r²SCAN+rVV10 run on a shorted capacitor of polar (Pca21) ZrO2 (001) between W(110) electrodes, 8 cation planes thick, bcc W strained to fit the film, abrupt single-domain model, polarization counted from cubic fluorite, with 1/2 N added for each outermost cation at its top interface, polarized away from the top interface, planes counted from the interface that the polarization points away from (remark: not checked against measurements) finished: polar cation–anion off-centring along the film normal in cation layer 2 = 0.29 Å, polar cation–anion off-centring along the film normal in cation layer 3 = 0.30 Å, polar cation–anion off-centring along the film normal in cation layer 4 = 0.31 Å, polar cation–anion off-centring along the film normal in cation layer 5 = 0.31 Å, polar cation–anion off-centring along the film normal in cation layer 6 = 0.32 Å, polar cation–anion off-centring along the film normal in cation layer 7 = 0.32 Å